Calculated properties

compound  symmetry  case  theory  remark  formation energy E_f [eV]
Y6ScGaN8  R-3m, rhombohedral  neutral Li(i), 48-atom cell, from the pure elements  mBEEF  doubtful: it includes the strain energy of another functional's geometry  1.61